DFT results

HSE06 run on Pd4CuIn [P3m1, no. 156], same cell size and shape as Ag4CuIn finished: mean density of states in a window of roughly ±0.2 eV centred on EF = 0.495 states/eV per atom, spin polarisation of the electronic states near the Fermi level = -34.91 %, largest atomic spin magnetic moment = 0.462 μ_B
r2SCAN+SOC run on Mo4Cu [I4/m, no. 87], same cell size and shape as Mo4Ag finished: mean density of states in a window of roughly ±0.2 eV centred on EF = 0.855 states/eV per atom
HSE06 run on TiNb2Mo3 [Cmm2, no. 35], +3.6% (100) biaxial strain, out-of-plane dimension fixed finished: mean density of states in a window of roughly ±0.2 eV centred on EF = 0.832 states/eV per atom, strain-induced change in total energy = 57.06 meV/atom, half-trace of the in-plane stress tensor (compression negative) = 14.18 GPa
PBEsol run on ScTiCo4 [F-43m, no. 216] finished: mean density of states in a window of roughly ±0.2 eV centred on EF = 1.099 states/eV per atom, arithmetic mean of the Voigt and Reuss shear moduli = 97.02 GPa, Young's modulus (Voigt–Reuss–Hill average) = 251.3 GPa, elastic stiffness constant C11 = 301.4 GPa, elastic stiffness constant C12 = 155.6 GPa, elastic stiffness constant C44 = 117.5 GPa